Ba3LaN4 (space group I4/mmm) was studied in PBEsol, where its DOS within ~0.2 eV of EF equals 0.402 states/eV per atom, its modulus of rigidity (Hill average) equals 38.86 GPa, its aggregate Young's modulus Y (VRH) equals 98.72 GPa, its single-crystal elastic constant C11 equals 112.2 GPa, its single-crystal elastic constant C12 equals 29.69 GPa and its single-crystal elastic constant C13 equals 49.64 GPa.
Within BLYP, ordered Sn0.5Ge0.4Si0.1 (space group Imm2) (under 6 GPa) is found to have a DOS within ~0.2 eV of EF of 0.083 states/eV per atom.
NiZn3 (space group I4/mmm) (in the NiAu3 lattice) was studied in r2SCAN+rVV10, where its DOS within ~0.2 eV of EF equals 0.406 states/eV per atom, its mean Fermi velocity ⟨vF⟩ equals 7.762 10⁵ m/s and its maximum atom-resolved spin moment equals 0.000 μB.
Ba2LiCu (space group P4/mmm) was studied in MS1, where its DOS within ~0.2 eV of EF equals 0.946 states/eV per atom.
Within r2SCAN, ordered ScAl0.5Ga0.5 (space group P4/mmm) (in the Sc2ZnGa lattice) is found to have a DOS within ~0.2 eV of EF of 0.380 states/eV per atom, a mean Fermi velocity ⟨vF⟩ of 4.266 10⁵ m/s, a polarization-averaged intraband plasma energy of 3.710 eV, a basal-plane Drude plasma energy ħω_p of 3.693 eV, a Drude plasma energy ħω_p along the c axis of 3.746 eV and a ρ0λ averaged over transport directions of 19.34 10⁻¹⁶ Ω m².
Within r2SCAN, AgLaCu (space group P4/nmm) is found to have a DOS within ~0.2 eV of EF of 0.860 states/eV per atom, a polarization-averaged intraband plasma energy of 4.330 eV, a basal-plane Drude plasma energy ħω_p of 4.835 eV, a Drude plasma energy ħω_p along the c axis of 3.079 eV, a ρ0λ averaged over transport directions of 11.53 10⁻¹⁶ Ω m² and an in-plane ρ0 × λ (⊥ c) of 9.303 10⁻¹⁶ Ω m².
Within optB86b-vdW, NbWMo4 (space group Cmmm) is found to have a DOS within ~0.2 eV of EF of 0.511 states/eV per atom.
Within MS-PBEl, tantalum diarsenide (space group P6_222) (under 10 GPa) is found to have a DOS within ~0.2 eV of EF of 0.489 states/eV per atom.
ordered W0.5Mo0.5Co (space group Cmmm) was studied in HSE06, where its DOS within ~0.2 eV of EF equals 0.470 states/eV per atom.
Within optB86b-vdW, Ni5GeAs (space group P4/mmm) is found to have a DOS within ~0.2 eV of EF of 0.603 states/eV per atom.
Within r2SCAN+rVV10, SnSTe (space group P63mc) is found to have a DOS within ~0.2 eV of EF of 0.198 states/eV per atom.
Pd4PtAg4 (space group I4/mmm) (+2% [001] uniaxial strain) was studied in HISS, where its DOS within ~0.2 eV of EF equals 0.330 states/eV per atom, its E_strain equals 1.376 meV per atom and its uniaxial normal stress (compression negative) equals 1.192 GPa.